Simulation summary

At the r2SCAN+U level, Ba2ScUO6 (space group Fm-3m) shows a mean atomic volume of 15.4 Å^3/atom. According to r2SCAN, Pd6VZr (space group P4/mmm) has an imaginary part of the dielectric constant due to interband transitions at 3 eV of 19 and an imaginary part of the dielectric constant due to interband transitions at 5 eV of 6.9. According to r2SCAN+U, V3CaO6 (space group P4_2/nmc) has a mean atomic volume of 10.4 Å^3/atom. According to r2SCAN, Pd3Ba2As3 (space group Immm) has an unscreened Drude plasma frequency ħω_p of 3.24 eV, an unscreened plasma energy (minimum over polarisation directions) of 2.64 eV, a lowest plasmon energy of 12.36 eV, a solar absorptivity of the opaque material of 55 %, a daylight transmittance of a 10 nm film of 40 % and a hyperbolic window width of 0.00 eV. According to r2SCAN, PtO (space group P42/mmc) has an electric field gradient V_zz at O of 1.39 ×10²¹ V/m², an O-site field-gradient asymmetry parameter of 0.00, an O quadrupolar coupling magnitude of 0.859 MHz and an O NQR frequency ν_NQR (highest line) of 0.258 MHz. At the r2SCAN level, Pt3Ru3V2 (space group Pmmm) shows a C44 of 227 GPa, a C55 of 235 GPa and a C66 of 217 GPa. According to r2SCAN+rVV10, Ba6PSe2I3 (space group C2/m) has a n(Ba 5p) per atom summed over filled states of 6.0, an occupied Ba 5p band centre relative to E_F of -14.81 eV, a n(P 3p) per atom summed over filled states of 5.0, an occupied P 3p band centre relative to E_F of -2.31 eV, a n(Se 4p) per atom summed over filled states of 5.4 and an occupied Se 4p band centre relative to E_F of -3.85 eV. At the r2SCAN level, NbTa (space group Cmmm) shows a modulus of elasticity in shear of 49.2 GPa, a modulus of elasticity of 136 GPa, a Poisson ratio (ν) of 0.38, a crystal density of 12.6 g/cm³, a K of 189 GPa and an elastic anisotropy (universal index) of 0.08.